Compound	Symmetry	Case	Method	Result	experiment
Zr₂Ti₂CrN₅	I4/mmm, No. 139	(110) surface plane, 4.4 Å thick film	DFT-r2SCAN	specific surface energy 1.40 J/m²	-
CuFeCoGe₂	Pmma, No. 51	lithium incorporated on the copper sublattice (Li_Cu), dopant: Li, 25%	LDA (VWN)	density of states N(E) averaged over approximately EF ± 0.4 eV 0.661 states/eV per atom	-
CuGeO3	P21/c	-	DFT-r2SCAN	formation energy from the elements -1.32 eV per atom	-
filled skutterudite ThPt₄Ge₁₂	-	silver incorporated on the platinum sublattice (Ag_Pt), 1 out of 8	DFT-r2SCAN	substitutional energy 2.11 eV	-
Y4Ir2Pd	R-3m	(0001) surface, 15.6 Å film	DFT-r2SCAN	work function Φ 2.52 eV	-
Ni₃Al (trinickel aluminide)	Pmmn, No. 59	(100) surface plane, 8.1 Å thick film	MS-PBEl	calculated electronic band gap 0.00 eV	bulk Ni3Al (Cu3Au type, Pm-3m): band gap = 0 eV (a metal, no gap)
MoCo3	I4/mmm	-	PBEsol+DMFT	largest paramagnetic-state d-shell local moment at long times 0.509 μB; instantaneous d-shell moment (maximum over sites) 1.765 μB	-
Zr₃S₂Te₃Se	P1, No. 1	-	r²SCAN+D3(BJ)	crystallographic density Dx 5.291 g/cc; mean nearest-neighbour (NN) spacing 2.682 angstrom; lattice constant a 6.660 angstrom; unit cell dimension b 6.669 angstrom; cell parameter along the c axis 7.453 angstrom; mean bond length at the Se site for 3-fold coordination 2.693 angstrom	-